First-principles data

initially clean Mo(100) with 5.1 F atoms added per nm², recoil ejection of Mo from the surface, kick along the outward normal to the Mo atom, which has 9 Mo-Mo and 1 Mo-F bonds to the surface and lies 1.48 Å below the highest atom, 0.79 nm² cell at 0 K, one trajectory after a recoil of 7.082 eV
functional: r2SCAN molecular dynamics
kinetic energy of Mo along the surface normal at t = 15.25 fs: 5.41 eV
kinetic energy of Mo along the surface normal at t = 32.52 fs: 3.62 eV
kinetic energy of Mo along the surface normal at t = 51.16 fs: 2.76 eV
kinetic energy of Mo along the surface normal at t = 74.04 fs: 1.96 eV
kinetic energy of Mo along the surface normal at t = 103.46 fs: 1.28 eV
kinetic energy of Mo along the surface normal at t = 136.15 fs: 0.83 eV